Computed values

| crystal | symmetry | system | method | remark | transverse ordinary magnetoresistance Δρ/ρ0 (three-axis mean, B × mean free path = 100 T·nm) [%] | transverse ordinary magnetoresistance Δρ/ρ0 (three-axis mean, B × mean free path = 1000 T·nm) [%] | longitudinal orbital MR ratio [ρ(B) − ρ(0)]/ρ(0) at Bℓ = 100 T nm, three-axis mean [%] | longitudinal orbital MR ratio [ρ(B) − ρ(0)]/ρ(0) at Bℓ = 1000 T nm, three-axis mean [%] |
|---|---|---|---|---|---|---|---|---|
| PtTe2 | P-3m1 | r2SCAN structure | PBEsol + Boltzmann transport with a constant mean free path | not checked against measurements; without dispersion, so weakly bound layers or chains may lie too far apart | 2.0 | 61 | 1.5 | 47 |
| Sc3Cu4Ge4 | Immm | r2SCAN structure, axes a < b < c | PBEsol + Boltzmann transport with a constant mean free path | not checked against measurements | 1.2 | 34 | 0.43 | 7.1 |
| LaPdP (lanthanum palladium phosphide) | No. 194 | after r2SCAN structural relaxation | PBEsol + Boltzmann transport with a constant mean free path | not checked against measurements | 0.92 | 65 | 0.031 | 0.94 |
| Sr-Pd-Tl compound SrPdTl2 | No. 63 | r2SCAN-relaxed structure, a < c < b | r²SCAN + Boltzmann transport with a constant mean free path | not checked against measurements | 3.1 | 63 | 1.3 | 19 |